Calculated properties

NaCl-type MgO with 2 Be substituted for Mg per 16 formula units, (111)-oriented film, -2% biaxial epitaxial strain, one SQS supercell, P1 symmetry, apc ≤ bpc ≤ cpc by r2SCAN+rVV10 (remark: this method missed its lab check; r2SCAN+rVV10 missed a lab check of how strain shifts anatase's soft mode) -> soft TO mode frequency for E ∥ a 490 cm-1, soft-mode frequency (E ∥ b) 465 cm-1, soft phonon frequency for polarization along c 409 cm-1, relative contribution of the soft mode to the lattice dielectric constant along a 0.10, Δε_soft/ε_ion along b 0.12, relative contribution of the soft mode to the lattice dielectric constant along c 0.26
Hf-substituted perovskite CaTiO₃ (4 Hf on Ti sites per 8 formula units), SG P1, 1 SQS cell, unstressed, pc axes a ≤ b ≤ c by DFT (PBEsol) (remark: the same calculation in r2SCAN+rVV10 missed its lab check; the cell is polar, so this may be a frozen ferroelectric's response) -> soft TO mode frequency for E ∥ a 80 cm-1, soft-mode frequency (E ∥ b) 191 cm-1, soft phonon frequency for polarization along c 245 cm-1, relative contribution of the soft mode to the lattice dielectric constant along a 0.17, Δε_soft/ε_ion along b 0.10, relative contribution of the soft mode to the lattice dielectric constant along c 0.07
Nb-substituted SrTiO₃ perovskite (2 Nb replacing Ti, 1 Sr vacancy, 8-f.u. cell), minimum-energy configuration among those sampled, fully optimized, P2 symmetry, a ≤ b ≤ c in pseudocubic notation by DFT (LDA) (remark: the same calculation in r2SCAN+rVV10 missed its lab check; the cell is polar, so this may be a frozen ferroelectric's response; omits the quantum motion that keeps real SrTiO3 non-polar) -> soft TO mode frequency for E ∥ a 88 cm-1, soft-mode frequency (E ∥ b) 52 cm-1, soft phonon frequency for polarization along c 149 cm-1, relative contribution of the soft mode to the lattice dielectric constant along a 0.42, Δε_soft/ε_ion along b 0.14, relative contribution of the soft mode to the lattice dielectric constant along c 0.16
CaZrO₃ crystallized in a perovskite lattice, (001) epitaxial film at a biaxial misfit strain of -1%, P21/m phase, pseudocubic axes chosen so that a ≤ b by r2SCAN+rVV10 (remark: this method missed its lab check; r2SCAN+rVV10 missed a lab check of how strain shifts anatase's soft mode) -> soft TO mode frequency for E ∥ a 199 cm-1, soft-mode frequency (E ∥ b) 96 cm-1, soft phonon frequency for polarization along c 126 cm-1, relative contribution of the soft mode to the lattice dielectric constant along a 0.17, Δε_soft/ε_ion along b 0.43, relative contribution of the soft mode to the lattice dielectric constant along c 0.16
Zn-substituted perovskite SrTiO₃ (1 Zn on Sr sites per 8 formula units), stress-free, space group Amm2, pseudocubic axes a ≤ b ≤ c by DFT (PBEsol) (remark: the same calculation in r2SCAN+rVV10 missed its lab check; the cell is polar, so this may be a frozen ferroelectric's response; omits the quantum motion that keeps real SrTiO3 non-polar) -> soft TO mode frequency for E ∥ a 75 cm-1, soft-mode frequency (E ∥ b) 152 cm-1, soft phonon frequency for polarization along c 152 cm-1, relative contribution of the soft mode to the lattice dielectric constant along a 0.59, Δε_soft/ε_ion along b 0.11, relative contribution of the soft mode to the lattice dielectric constant along c 0.11
(Ga, Ta) co-doped anatase TiO₂ (1 Ga_Ti + 1 Ta_Ti in 8 f.u.), lowest in energy of the arrangements tried, relaxed to σij = 0, P-42m space group, indexed on the ideal anatase cell with a ≤ b by DFT (LDA) (remark: the same calculation in r2SCAN+rVV10 missed its lab check) -> soft TO mode frequency for E ∥ a 252 cm-1, soft-mode frequency (E ∥ b) 252 cm-1, soft phonon frequency for polarization along c 322 cm-1, relative contribution of the soft mode to the lattice dielectric constant along a 0.52, Δε_soft/ε_ion along b 0.52, relative contribution of the soft mode to the lattice dielectric constant along c 0.39
rutile TiO2 with 1 Al for Ti and 1 Ta for Ti in 8 formula units, lowest arrangement found, (110) film at 0% biaxial strain, space group Cm, the ideal rutile cell's axes a ≤ b by r2SCAN+rVV10 (remark: this method missed its lab check; for one orientation of the dopants; the cell is polar, so this may be a frozen ferroelectric's response; r2SCAN+rVV10 missed a lab check of how strain shifts anatase's soft mode; undoped rutile TiO2 comes out much too soft) -> soft TO mode frequency for E ∥ a 116 cm-1, soft-mode frequency (E ∥ b) 116 cm-1, soft phonon frequency for polarization along c 116 cm-1, relative contribution of the soft mode to the lattice dielectric constant along a 0.20, Δε_soft/ε_ion along b 0.20, relative contribution of the soft mode to the lattice dielectric constant along c 0.12
perovskite BaTiO₃:Ga,F (1 Ga_Ti + 1 F_O per 8 f.u.), lowest-energy config. found, stress = 0, SG Cm, pseudocubic a ≤ b ≤ c by DFT (PBEsol) (remark: the same calculation in r2SCAN+rVV10 missed its lab check; the cell is polar, so this may be a frozen ferroelectric's response) -> soft TO mode frequency for E ∥ a 94 cm-1, soft-mode frequency (E ∥ b) 94 cm-1, soft phonon frequency for polarization along c 153 cm-1, relative contribution of the soft mode to the lattice dielectric constant along a 0.11, Δε_soft/ε_ion along b 0.11, relative contribution of the soft mode to the lattice dielectric constant along c 0.26
perovskite CaTiO3 with 1 Ti vacancy and 2 O vacancies in 8 formula units, lowest arrangement found, stress-free, space group P1, pseudocubic axes a ≤ b ≤ c by r2SCAN+rVV10 (remark: this method missed its lab check; the cell is polar, so this may be a frozen ferroelectric's response) -> soft TO mode frequency for E ∥ a 89 cm-1, soft-mode frequency (E ∥ b) 129 cm-1, soft phonon frequency for polarization along c 75 cm-1, relative contribution of the soft mode to the lattice dielectric constant along a 0.15, Δε_soft/ε_ion along b 0.21, relative contribution of the soft mode to the lattice dielectric constant along c 0.26
B1-MgO/B1-BeO (001) superlattice, P21 structure at zero stress, 1 + 1 cation planes per period, a ≤ b (pseudocubic) by DFT (LDA) (remark: the same calculation in r2SCAN+rVV10 missed its lab check; the rock-salt cell is probably only metastable) -> soft TO mode frequency for E ∥ a 324 cm-1, soft-mode frequency (E ∥ b) 235 cm-1, soft phonon frequency for polarization along c 419 cm-1, relative contribution of the soft mode to the lattice dielectric constant along a 0.16, Δε_soft/ε_ion along b 0.12, relative contribution of the soft mode to the lattice dielectric constant along c 0.47
anatase phase of TiO₂, film orientation: (001), biaxial strain: -2%, space group: I41/amd, axes: ideal anatase cell with a ≤ b by DFT (PBEsol) (remark: the same calculation in r2SCAN+rVV10 missed its lab check; r2SCAN+rVV10 missed a lab check of how strain shifts anatase's soft mode) -> soft TO mode frequency for E ∥ a 255 cm-1, soft-mode frequency (E ∥ b) 255 cm-1, soft phonon frequency for polarization along c 320 cm-1, relative contribution of the soft mode to the lattice dielectric constant along a 0.63, Δε_soft/ε_ion along b 0.63, relative contribution of the soft mode to the lattice dielectric constant along c 1
rutile TiO₂ with 2 Ti replaced by B and 1 oxygen vacancy in a supercell of 8 formula units, most stable configuration found, cell and ions fully relaxed, P1 symmetry, ideal rutile axes (a ≤ b) by DFT (PBEsol) (remark: the same calculation in r2SCAN+rVV10 missed its lab check; the rutile cell is probably only metastable; the cell is polar, so this may be a frozen ferroelectric's response; undoped rutile TiO2 comes out much too soft) -> soft TO mode frequency for E ∥ a 132 cm-1, soft-mode frequency (E ∥ b) 134 cm-1, soft phonon frequency for polarization along c 166 cm-1, relative contribution of the soft mode to the lattice dielectric constant along a 0.14, Δε_soft/ε_ion along b 0.12, relative contribution of the soft mode to the lattice dielectric constant along c 0.10